Computed values

Q: What does PBEsol give for randomly distributed Si_Pt substitutional defects in PtSi (Pnma, orthorhombic) (concentration 6% on the platinum sublattice, 3.0 per 100 sites overall) (remark: the perfect host distorts too; many defects may have changed form on relaxing)?
A: The minimum Pt–Pt nearest-neighbor distance is 2.76 Å, the d_min(Pt–Si) is 2.32 Å and the minimum Si–Si nearest-neighbor distance is 2.23 Å.

Task: estimate the PBEsol result for randomly distributed Al_Pt substitutional defects in Pt₂Al₃ (P3̄m1, trigonal) (concentration 15% on the platinum sublattice, 6.0 per 100 sites overall).
Answer: minimum Pt–Pt nearest-neighbor distance 2.90 Å, d_min(Pt–Al) 2.41 Å and minimum Al–Al nearest-neighbor distance 2.52 Å